Calculated properties

Crystal & Case & Functional & Remark & Energy of the unreacted molecule adjacent to the bond vs. the isolated molecule and guest-free glass [eV] \\
\hline
amorphous Al3O3N & reaction Al-O + H2 → Al-H + H-O of one molecule with one Al-O bond, at one 1.79 Å bond picked as typical, with the attacked Al bonded to 2 O and 2 N, and the leaving O to 3 Al at angles of 119° and 139° to the bond & PBE0-D3(BJ) on r2SCAN+rVV10 geometries & not checked against measurements; a learned potential made the glass; the search is unsure in glasses with a metal & 0.95 \\
amorphous LaAlO3 & reaction La-O + H2 → La-H + H-O of one molecule with one La-O bond, at one 2.4 Å bond picked for a low transition state, with the attacked La bonded to 7 O, and the leaving O to 1 Al and 2 La at angles of 102° and 125° to the bond & r2SCAN on r2SCAN+rVV10 geometries & not checked against measurements; a learned potential made the glass; the search is unsure in glasses with a metal & 0.40 \\
B/P co-doped amorphous silica (3 B and 2 P per 14 Si, Si$_{28}$B$_{6}$P$_{4}$O$_{75}$ supercell) & reaction Si-O + HBr → Si-Br + H-O of one molecule with one Si-O bond, for a single site chosen for its low-energy transition state, bond length 1.62 Å, the Si under attack bound to 4 O and the departing O to 1 B and 1 Si at 123° to that bond & r2SCAN on r2SCAN+rVV10 geometries & not checked against measurements; the glass is a bond-switching model & 0.01 \\
La$_{2}$Si$_{2}$O$_{7}$ (amorphous) & reaction Si-O + HF → Si-F + H-O of one molecule with one Si-O bond, one typical site, d(Si–O) = 1.61 Å, ∠Si–O–X = 94°, 96° and 145° to this bond, attacked Si coordination 4 O, leaving O coordination 1 Si + 3 La & rev-vdW-DF2 on r2SCAN+rVV10 geometries & not checked against measurements; a learned potential made the glass; other bonds change too; the search is unsure in glasses with a metal & -0.46 \\
amorphous H$_{12}$Si$_{108}$ (a-Si:H, 10 at.% H) & reaction Si-H + HCl → Si-Cl + H2 of one molecule with one Si-H bond, at one representative 1.5 Å bond, attacked Si with bond lengths Si–H 1.50 Å and Si–Si 2.33, 2.35 and 2.48 Å, leaving H bonded to 1 Si & r2SCAN on r2SCAN+rVV10 geometries & not checked against measurements; a learned potential made the glass; some cells of the glass have a lower form & 1.05 \\
methyl-terminated OSG (SiCOH) with Me/Si = 1.0 (Si$_{22}$C$_{22}$O$_{33}$H$_{66}$ cell) & reaction Si-CH3 + HBr → Si-Br + CH4 of one molecule with one Si-CH3 bond, single site chosen for a low-energy transition state: bond length 1.84 Å, Si under attack with 3 O and 1 C neighbors, departing C with 3 H and 1 Si neighbors and angles to the bond of 111°, 111° and 112° & r2SCAN+rVV10 & not checked against measurements; the glass is a bond-switching model & -0.49 \\
a-SiC:H with 42 at.% H (modeled as Si$_{40}$C$_{44}$H$_{60}$) & reaction Si-C + HBr → Si-Br + H-C of one molecule with one Si-C bond, one 1.88 Å site chosen for a low transition-state energy, attacked Si having 3 C and 1 Si nearest neighbours, leaving C having 2 H and 2 Si, at angles of 111°, 111° and 112° to the bond & r2SCAN on r2SCAN+rVV10 geometries & not checked against measurements; the glass is a bond-switching model & 0.04 \\
ZrSiO$_{4}$ (amorphous) & reaction Zr-O + NH3 → Zr-NH2 + H-O of one molecule with one Zr-O bond, one bond selected for low TS and product energies, r = 1.93 Å, CN(attacked Zr) = 7 O, CN(leaving O) = 2 Zr, angle at the leaving atom 116° & rev-vdW-DF2 on r2SCAN+rVV10 geometries & not checked against measurements; a learned potential made the glass; other bonds change too; the search is unsure in glasses with a metal & -0.59 \\
amorphous SiO2 of ordinary density, built by bond switching & reaction Si-O + HBr → Si-Br + H-O of one molecule with one Si-O bond, at one 1.64 Å bond picked for a low transition state, with the attacked Si bonded to 4 O, and the leaving O to 2 Si at an angle of 113° to the bond & r2SCAN on r2SCAN+rVV10 geometries & not checked against measurements; the glass is a bond-switching model & 0.06 \\
phosphosilicate glass with one P to eight Si (modelled as Si32P4O74) & reaction Si-O + H2S → Si-SH + H-O of one molecule with one Si-O bond, at one 1.62 Å bond picked for a low transition state, with the attacked Si bonded to 4 O, and the leaving O to 2 Si at an angle of 132° to the bond & r2SCAN+rVV10 & not checked against measurements; the glass is a bond-switching model & -0.22 \\
La$_{2}$O$_{3}$ (amorphous) & reaction La-O + H2O → La-OH + H-O of one molecule with one La-O bond, one reaction site selected for a low transition state, bond length 2.45 Å, 6 O on the attacked La, 4 La on the leaving O, angles to that bond at O of 91°, 102° and 152° & r2SCAN+rVV10 & not checked against measurements; a learned potential made the glass; other bonds change too; the search is unsure in glasses with a metal & -1.50 \\
GeS$_{2}$ (amorphous) & reaction S-S + HCl → S-Cl + H-S of one molecule with one S-S bond, one 2.06 Å bond taken as representative, with the attacked S bonded to 1 S and 1 Ge and the leaving S bonded to 1 S and 1 Ge at an angle of 95° to the bond & r2SCAN on r2SCAN+rVV10 geometries & not checked against measurements; a learned potential made the glass & 0.12 \\
organosilicate glass (SiCOH) with one methyl group to three Si (modelled as Si30C10O55H30) & reaction Si-O + H2S → Si-SH + H-O of one molecule with one Si-O bond, at one 1.6 Å bond picked as typical, with the attacked Si bonded to 4 O, and the leaving O to 2 Si at an angle of 145° to the bond & r2SCAN+rVV10 & not checked against measurements; the glass is a bond-switching model & -0.34 \\
GeSe (amorphous) & reaction Ge-Ge + H2 → Ge-H + H-Ge of one molecule with one Ge-Ge bond, selected typical bond: 2.72 Å, target Ge coordination: 2 Se and 1 Ge, leaving Ge coordination: 2 Se and 2 Ge, angles to the bond at the leaving atom: 114°, 115°, 127° & PBE0-D3(BJ) on r2SCAN+rVV10 geometries & not checked against measurements; a learned potential made the glass & -0.07 \\
amorphous Si-O-C network in which 9% of the atoms are C and none are H (model stoichiometry Si$_{42}$C$_{10}$O$_{64}$) & reaction Si-C + HBr → Si-Br + H-C of one molecule with one Si-C bond, one 1.97 Å Si–C bond chosen for a low-energy product, attacked Si bonded to 3 O + 1 C, leaving C bonded to 4 Si, its other bonds at 100°, 110° and 111° to the reacting bond & PBE0-D3(BJ) on r2SCAN+rVV10 geometries & not checked against measurements; the glass is a bond-switching model & -0.48 \\
Hf$_{2}$Si$_{2}$O$_{5}$N$_{2}$ (amorphous) & reaction Si-N + H2 → Si-H + H-N of one molecule with one Si-N bond, at one 1.78 Å Si–N bond selected for a low-energy product, attacked Si coordinated by 3 O and 1 N, leaving N by 3 Si at 116° and 120° to that bond & r2SCAN+rVV10 & not checked against measurements; a learned potential made the glass; the search is unsure in glasses with a metal & 0.35 \\
amorphous SiO2 with one OH group to six Si (modelled as Si36O75H6) & reaction Si-O + HBr → Si-Br + H-O of one molecule with one Si-O bond, at one 1.61 Å bond picked as typical, with the attacked Si bonded to 4 O, and the leaving O to 2 Si at an angle of 170° to the bond & rev-vdW-DF2 on r2SCAN+rVV10 geometries & not checked against measurements; the glass is a bond-switching model & -0.13 \\
amorphous Si$_{46}$N$_{32}$C$_{26}$H$_{28}$ (SiCN:H, [H] = 21 at.%) & reaction Si-H + H2 → Si-H + H2 of one molecule with one Si-H bond, for one reaction site picked to give a low-energy transition state, where H bonded to 1 Si is displaced from Si bonded to 1 H, 1 N and 2 C, breaking a 1.49 Å bond & r2SCAN on r2SCAN+rVV10 geometries & not checked against measurements; the glass is a bond-switching model; this glass's gap and easiest reactions may be those of defects & -0.04 \\
CH$_{2}$-bridged OSG (SiCOH) with CH$_{2}$ at 25% of the bridging sites (modeled as Si$_{32}$C$_{16}$O$_{48}$H$_{32}$) & reaction Si-C + H2S → Si-SH + H-C of one molecule with one Si-C bond, attack on Si bonded to 3 O and 1 C, cleaving one typical 1.84 Å bond to C that carries 2 H and 2 Si, at 110°, 110° and 110° to that bond & r2SCAN on r2SCAN+rVV10 geometries & not checked against measurements; the glass is a bond-switching model & -0.24 \\
MgSiO$_{3}$ (amorphous) & reaction Si-O + H2 → Si-H + H-O of one molecule with one Si-O bond, one scissile bond of 1.62 Å chosen for a low-energy product, 4 O around the attacked Si, 1 Si and 2 Mg around the leaving O at 91° and 170° to the scissile bond & rev-vdW-DF2 on r2SCAN+rVV10 geometries & not checked against measurements; a learned potential made the glass; other bonds change too; the search is unsure in glasses with a metal & 0.56 \\